DFT results

Calculations on Y-doped cubic SrTiO3 (Pm-3m) with 12.5% of the Sr sites substituted (2.1×10²¹ cm⁻³) (regularly spaced neutral dopants, constrained to the pristine r2SCAN cell, no SO coupling) with HSE06 on r2SCAN geometries (remark: this method missed its lab check; forms that distort the whole host were lower) yield a calculated Eg(doped) − Eg(undoped), taken between host-like band edges of 0.148 eV. With LAK on r2SCAN geometries, we obtain for Cl-doped cubic ZnS (F-43m) with 3.12% of the S sites substituted (8.0×10²⁰ cm⁻³) (regularly spaced neutral dopants, constrained to the pristine r2SCAN cell, no SO coupling) (remark: the same calculation in HSE06 missed its lab check) a calculated Eg(doped) − Eg(undoped), taken between host-like band edges of -0.035 eV. Calculations on Ge (Fd-3m) with Mg on 0.781% of the Ge sites (3.4×10²⁰ cm⁻³) (periodic array of neutral dopants, at the undoped r2SCAN lattice, no spin-orbit coupling, conduction band edge taken at L) with LAK on r2SCAN geometries (remark: the same calculation in HSE06 missed its lab check) yield a calculated Eg(doped) − Eg(undoped), taken between host-like band edges of -0.117 eV. Calculations on GaSb (F-43m) with In on 3.12% of the Ga sites (5.5×10²⁰ cm⁻³) (periodic array of neutral dopants, at the undoped r2SCAN+rVV10 lattice, no spin-orbit coupling) with TASK on r2SCAN geometries (remark: the same calculation in HSE06 missed its lab check) yield a calculated Eg(doped) − Eg(undoped), taken between host-like band edges of 0.020 eV.